Calculated properties

| crystal | symmetry | system | functional | remark | formation energy with Fermi level in mid gap [eV] |
|---|---|---|---|---|---|
| Mg4SnSe6 | Cc | Mg on Sn's site, in the growth that favours it most | r2SCAN+rVV10 with HSE06 band edges | further charges may be stable | 1.42 |
| rocksalt lead(II) selenide | Fm-3m | Se antisite on the Pb site, in the growth regime where the defect forms most readily | r2SCAN+rVV10 with HSE06 band edges | - | 1.03 |